Q: What does HSE06 on r2SCAN geometries give for a Ga atom (bonded to 4 O; 3.61 Å from the defect) at interstitial H (charge -1; as H on metal; nearest metals In at 1.8 Å, Ga at 2.8 Å, In at 3.1 Å, In at 3.1 Å and Zn at 3.2 Å) in amorphous InGaZnO4 of low density (4.75 g/cm³) (remark: such values missed their lab check; a learned potential made the glass; usually not the lowest form at this charge)?
A: The quadrupole coupling C_Q of ⁷¹Ga is 4.5 MHz.

Q: What does rev-vdW-DF2 give for a 3-atom Al cluster on monolayer MoS2 (lowest form found, unreacted with the surface) (remark: the same calculation in r2SCAN+rVV10 missed its lab check; a cluster changed between flat and heaped in this method; the heaped form may be barely stable, or a saddle)?
A: The binding energy per atom against isolated adatoms (positive if bound) is 0.31 eV, the energy to detach one atom as an isolated adatom is 0.60 eV, the energy per atom relative to the bulk metal is 1.52 eV and the binding energy per atom against free atoms (positive if bound) is 1.83 eV.

Task: estimate the r²SCAN result for the V_{C}-Ti_{Si} associate in 4H-carborundum (space group P63mc, #186) (hk configuration, C(h) and Si(k) sites, total magnetic moment 1 μ_B for q = -1 and 0 μ_B for q = -2) (remark: such barriers missed their lab check, and real ones can be far lower).
Answer: classical capture barrier from the configuration-coordinate curves (electron capture at charge -1) 0.01 eV, Marcus capture barrier (electron capture at charge -1) 0.01 eV and Marcus capture barrier (hole capture at charge -2) 1.77 eV

Q: What does r2SCAN+rVV10 give for the band of the umbrella of GeH3 bonded to Si (one mode per cell) at the reacting site after the step GeH4(g) → GeH3* + H* (at an adatom and the nearest rest atom (bare Si and bare Si)) on clean Si(111)-2×2 with adatoms (lateral cell size 1.5 nm²) (remark: the product may have lower forms)?
A: The harmonic wavenumber is 772 cm-1 and the harmonic wavenumber with D in place of H is 554 cm-1.

Task: estimate the a mean-field microkinetic model on r2SCAN+rVV10//rev-vdW-DF2 (worse than guessing on published processes) result for thermal ALD of RuAl on Al-terminated RuAl(100) from RuCp2, then AlCl3, then H2 (doses: 10 Pa for 2 s then 100 Pa for 10 s then 100 Pa for 10 s, with 5 s purges) (remark: this model missed its lab check; the model has no sink for the precursor's carbon, so any that stays limits growth; no growth of RuAl; that may be false, as this functional puts deposition too far uphill).
Answer: net Al growth per cycle (100 °C) 0.00 atoms/nm², net Ru growth per cycle (100 °C) 0.00 atoms/nm², net Al growth per cycle (200 °C) 0.00 atoms/nm² and net Ru growth per cycle (200 °C) 0.00 atoms/nm²

Q: What does scalar-relativistic Hartree-Fock give for an isolated pair of neutral Mo and Ru atoms (lowest electronic state found, spin-unrestricted) (remark: unlike r2SCAN's)?
A: The net number of unpaired spins (0.4 Å apart) is 4, the net number of unpaired spins (0.45 Å apart) is 2, the net number of unpaired spins (0.8 Å apart) is 4, the net number of unpaired spins (1 Å apart) is 4 and the net number of unpaired spins (1.1 Å apart) is 4.

Q: What does harmonic transition-state theory on r2SCAN+rVV10//rev-vdW-DF2 give for the bond scission of adsorbed COH that gives CO* and H* on iridium (211) (remark: the same calculation in rev-vdW-DF2 missed its lab check on barriers)?
A: The log10 of the forward rate constant in s⁻¹ (200 °C) is 9.7, the log10 of the forward rate constant in s⁻¹ (300 °C) is 10.2, the log10 of the forward rate constant in s⁻¹ (400 °C) is 10.6 and the log10 of the backward rate constant in s⁻¹ (300 °C, per site at unit coverages) is -2.5.

Q: What does one-shot HSE06 on r2SCAN+rVV10 orbitals and geometries give for an unsupported 7-cation-layer HfO2 (110) slab cleaved from the tetragonal P42/nmc phase (indices defined for lattice constants 3.6, 3.6, 5.2 Å, nothing adsorbed, not allowed to lower its symmetry) (remark: not checked against measurements; keeps its phase only while its symmetry is held; the k-mesh can miss a band edge)?
A: The electron affinity (from the bulk band edge, mean of both faces) is 2.69 eV.

Q: What does ωB97M-V//ωB97X-D3(BJ) give for the gas-phase ion-pair formation e⁻ + SiF2(OMe) → SiF(OMe)⁺ + F⁻ + e⁻ (remark: not checked against measurements)?
A: The thermochemical threshold energy at 0 K is 10.51 eV.

Q: What does r2SCAN+rVV10 give for the reaction [C11H19O2]* + Hf(NMe2)4 → NMe2* + [C11H19O2]Hf(NMe2)3* (Hf(NMe2)4 = tetrakis(dimethylamido)hafnium) at a full inhibitor layer of 2,2,6,6-tetramethyl-3,5-heptanedione (enol) (bound by Hthd → C11H19O2* + ½ H2; 1.3 per nm²) on bare Cu(111) surface (lateral cell area: 1.48 nm²) (remark: an unconfirmed saddle)?
A: The reacting Hf-O distance at the transition state is 2.12 Å, the reacting Hf-N distance at the transition state is 3.06 Å and the reacting N-Cu distance at the transition state is 2.02 Å.

Q: What does PBE0-D3(BJ)//ωB97X-D3(BJ) give for the gas-phase protolysis NbCl5 + N2H4 → Nb(NH2NH)Cl4 + HCl (remark: the same calculation in ωB97M-V missed its lab check on activation energies)?
A: The transition-state enthalpy at 298 K (relative to the separated reactants, singlet path, step 1 of 2) is -27.0 kJ/mol.

Q: What does r2SCAN-D4/SMD//B3LYP-D4 give for the aqueous GeH2(OH)-TeGeH3 + HF reaction (Ge–Te cleavage, GeTe cluster model) (1 M etchant, 3 more waters treated explicitly, associative channel, distinct from the lowest-lying path found) (remark: this method missed its lab check)?
A: The Gibbs energy barrier at 25 °C (largest rise from the reactants or any minimum reached first) is 56.8 kJ/mol.

Task: estimate the rev-vdW-DF2 result for the reaction MoO2* → MoO* + O* on Si-terminated hexagonal MoSi2(10-11) (remark: this method puts whole depositions too far uphill).
Answer: reaction energy (each species adsorbed separately) 0.34 eV

Task: estimate the DD-RSH-CAM result for interstitial Cu in alpha-Ga2O3 (space group R-3c) (remark: a lower state may be missing; this method missed its lab check on levels).
Answer: zero phonon line (electron capture at charge +3) 4.24 eV, relaxation energy (electron capture at charge +3) 1.33 eV, mean phonon energy (electron capture at charge +3) 75 meV, lower bound on the Huang Rhys factor (electron capture at charge +3) 17.6, classical barrier to nonradiative capture (electron capture at charge +3) 1.60 eV and emission peak if radiative (electron capture at charge +3) 2.92 eV

Q: What does vdW-DF2 give for butanal adsorbed on Ru(0001), with a quarter layer of O in hcp hollows (2×2) (molecular adsorption, coverage 0.99 nm⁻²) (remark: not checked against measurements)?
A: The adsorption energy (negative if bound) is -0.37 eV.

Task: estimate the ωB97M-V//r2SCAN+rVV10 result for the reaction Al* + 3 F* + 2 CO(g) → Al vacancy + AlF3(CO)2(g) at a top Al atom (originally bonded to 5 F) on surface site with coordination number 5 on α-AlF3(01-12) (lateral cell area of 1.92 nm²) (remark: not checked against measurements).
Answer: overall reaction energy per atom removed 4.49 eV

Task: estimate the rev-vdW-DF2//r2SCAN+rVV10 result for the etch step (*O)Si(OH)3 + H2O(g) → *OH + Si(OH)4(g) (H2O breaking the last Si-O back bond; once the site has reacted with 1 H2O) on amorphous SiO2 with a surface OH concentration of 4.1 × 10¹⁴ cm⁻² (four-coordinate silicon site, initial bond distances to oxygen 1.61, 1.62, 1.63 and 1.64 Å, 1.45 nm² cell) (remark: not checked against measurements; one patch of a glass that a learned potential made; one site of one small amorphous model; the surface is metastable, as it has a lower form).
Answer: adsorption energy before reaction (negative if bound) -0.74 eV, reaction energy (from the separated reactants to the separated products) 0.75 eV, reaction energy (from the separated reactants to the separated products, at the best site found) 0.61 eV, reaction energy (from the separated reactants to the adsorbed products, before desorption) -0.46 eV and desorption energy of the gaseous product 1.21 eV

Task: estimate the HSE06 on r2SCAN geometries result for InGaZnO4 (space group R3m) doped with 3.1×10²¹ cm⁻³ Al on 25% of the Ga sites (periodically doped crystal, Ga and Zn segregated by layer, neutral dopants, cell held at the pristine r2SCAN size and shape, no spin-orbit interaction) (remark: not checked against measurements).
Answer: number of free carriers per dopant in the host's bands 0.00, calculated band gap of the undoped host 2.996 eV and calculated gap between the doped cell's filled and empty bands (at the sampled k-points) 3.120 eV

Q: What does r2SCAN+rVV10 give for planar-constrained hexagonal h-AlN with 8.33% of the cations replaced by Gd (film constrained in plane to the (0001) net of the wurtzite phase, equibiaxial strain +3%, alloy modeled by one Al44Gd4N48 SQS) (remark: not checked against measurements)?
A: The lattice constant a is 3.264 Å and the lattice constant c is 4.390 Å.

Q: What does B3LYP-D4/C-PCM give for the intermediate in the aqueous cleavage of the Zr-N bond of Zr(OH)3-NHZr(OH)3 (a cluster model of the oxidised surface of a nitride of Zr) by F⁻ (3 further explicit waters, etchant at 1 mol/L, a path on which the metal first binds the new group; at this point: with the bond whole and a new group other than water on the metal)?
A: The Zr-N distance (bond to the leaving group) is 2.287 Å, the Zr-F distance (new bond) is 2.043 Å and the angle between the new bond and the bond to the leaving group is 87 degrees.

Task: estimate the HSE06 (partly with r2SCAN force constants) + T-matrix and Boltzmann transport result for Ca_{Sn} in rutile tin(IV) oxide (defect charge -2, concentration 1e20 cm⁻³, carrier-phonon scattering not included) (remark: the same calculation in r2SCAN missed its lab check on dopants that give free carriers; the defect's scattering is probably a little low).
Answer: mean phonon-defect scattering rate (1.5 THz) 0.80 ns⁻¹, mean phonon-defect scattering rate (2 THz) 2.3 ns⁻¹, mean phonon-defect scattering rate (3 THz) 16 ns⁻¹, mean phonon-defect scattering rate (4 THz) 49 ns⁻¹, mean phonon-defect scattering rate (6 THz) 110 ns⁻¹ and mean phonon-defect scattering rate (8 THz) 96 ns⁻¹

Task: estimate the rev-vdW-DF2 result for the (111) surface plane of IrAl (space group Pm-3m, #221) (outer planes as cut: Ir/Al/Ir/Al at depths of 0.0/0.9/1.7/2.6 Å) (remark: not checked against measurements).
Answer: work function 5.08 eV

Task: estimate the rev-vdW-DF2 result for the (101) surface of IrSi (space group Pnma) (outer planes as cut: Ir2/Si/Si/Si at depths of 0.0/0.2/0.7/1.7 Å, axes: 5.6 × 3.3 × 6.3 Å) (remark: not checked against measurements).
Answer: surface energy 2.42 J/m²

Q: What does PBEsol on r2SCAN geometries give for the coherent twin boundary on (111) in InAs (space group F-43m) (a rotation twin, under 2% compressive biaxial strain in the plane) (remark: not checked against measurements)?
A: The fault energy is 12.1 mJ/m².